tetragonal ordered CaTe₀.₅Se₀.₅ (space group P4/mmm, #123) by PBEsol → ΔEf -1.81 eV atom⁻¹
orthorhombic ZrSi₃C₂Ge₂ (space group Amm2, #38) by PBEsol → ΔEf 0.18 eV atom⁻¹